ScLuO3 (R-3c, no. 167) / SevenNet-l3i5+D3(BJ) (machine-learned potential) / compression modulus 137 GPa
In2SeS (P-6m2) / SevenNet-l3i5+D3(BJ) (machine-learned potential) / compression modulus 34 GPa